Computed values

* the gas-phase dissociative ionization e⁻ + SiH4 → SiH3 + H⁺ + 2 e⁻: r2SCAN-D4//ωB97X-D3(BJ) (remark: not checked against measurements) thermochemical threshold energy at 0 K 17.31 eV
* dissociative electron attachment to gas-phase RuF3(NH2) forming NH2⁻ and RuF3: r2SCAN-D4//ωB97X-D3(BJ) (remark: not checked against measurements; a ground state's spin is unsure) thermochemical threshold energy at 0 K 2.21 eV
* dissociative ionization of gaseous In(NH2)2 to In(NH2)⁺ + NH2 + 2e⁻ by electron impact: B2GP-PLYP-D3(BJ)//ωB97X-D3(BJ) (remark: not checked against measurements) thermochemical threshold energy at 0 K 8.99 eV
* reaction GeCl(NH2)(g) + e⁻ → GeCl(g) + NH2⁺(g) + 2e⁻: PBE0-D3(BJ)//ωB97X-D3(BJ) (remark: not checked against measurements) thermochemical threshold energy at 0 K 14.77 eV
* the gas-phase dissociative electron attachment e⁻ + YI2(OH) → YI(OH)⁻ + I: r2SCAN-D4//ωB97X-D3(BJ) (remark: not checked against measurements) thermochemical threshold energy at 0 K 2.98 eV
* the gas-phase ion-pair formation e⁻ + OCH2CF3 → CF3CHO⁺ + H⁻ + e⁻, parent molecule: 2,2,2-trifluoroethoxyl radical: r2SCAN-D4//ωB97X-D3(BJ) (remark: not checked against measurements) thermochemical threshold energy at 0 K 11.22 eV
* electron-induced heterolysis Mo(PF3)2 → Mo(PF3)⁺ + PF3⁻ in the gas phase: r2SCAN-D4//ωB97X-D3(BJ) (remark: not checked against measurements; a ground state's spin is unsure) thermochemical threshold energy at 0 K 8.14 eV
* gas-phase dissociative electron attachment e⁻ + RuCp(allyl)(CO) → Ru(allyl)(CO) + Cp⁻: PBE0-D3(BJ)//ωB97X-D3(BJ) (remark: not checked against measurements) thermochemical threshold energy at 0 K 2.47 eV
* gas-phase dissociative electron attachment e⁻ + FeCpH(CO)2 → FeH(CO)2 + Cp⁻: r2SCAN-D4//ωB97X-D3(BJ) (remark: not checked against measurements; the double hybrid and the other functionals disagree; a ground state's spin is unsure) thermochemical threshold energy at 0 K 2.93 eV
* gas-phase dissociative ionization e⁻ + TaF4(NHMe) → TaF3(NHMe) + F⁺ + 2 e⁻: B2GP-PLYP-D3(BJ)//ωB97X-D3(BJ) (remark: not checked against measurements) thermochemical threshold energy at 0 K 23.68 eV
* electron-impact ion-pair formation from gas-phase Pt(CO)2 producing Pt(CO)⁻ and CO⁺: ωB97M-V//ωB97X-D3(BJ) (remark: not checked against measurements; unsure, as CCSD(T) disagrees) thermochemical threshold energy at 0 K 15.21 eV
* electron-induced dipolar dissociation of gaseous CoOBr2 into Br⁻ and rearranged CoOBr⁺: CCSD(T)//ωB97X-D3(BJ) (remark: not checked against measurements; some of this molecule's thresholds have a large triples correction) thermochemical threshold energy at 0 K 8.52 eV
* gas-phase dissociative electron attachment e⁻ + Mo(CO)2(CNMe) → Mo(CO)2⁻ + CNMe, CNMe: methyl isocyanide: CCSD(T)//ωB97X-D3(BJ) (remark: not checked against measurements; some of this molecule's thresholds have a large triples correction) thermochemical threshold energy at 0 K 1.09 eV
* gas-phase DEA reaction WO2 + e⁻ → WO⁻ + O: CCSD(T)//ωB97X-D3(BJ) (remark: not checked against measurements; some of this molecule's thresholds have a large triples correction) thermochemical threshold energy at 0 K 5.78 eV
* reaction Si2H5Cl(g) + e⁻ → SiH2Cl(g) + SiH3⁺(g) + 2e⁻, parent molecule: chlorodisilane: PBE0-D3(BJ)//ωB97X-D3(BJ) (remark: not checked against measurements) thermochemical threshold energy at 0 K 11.37 eV
* gas-phase ion-pair formation e⁻ + MgCl(NHMe) → Mg(NHMe)⁺ + Cl⁻ + e⁻: ωB97M-V//ωB97X-D3(BJ) (remark: not checked against measurements) thermochemical threshold energy at 0 K 8.25 eV